We ran MACE-MPA-0 (machine-learned potential) on the (010) ordered Zr0.5Ti0.5O2 surface [P21/m] (3.6 Å thick film) and found that its surface energy is 0.5 J/m^2.

When the (11-20) zinc silicon nitride surface [R3m] (7.7 Å thick film) is calculated with MACE-MPA-0 (machine-learned potential), the surface energy is 1.0 J/m^2.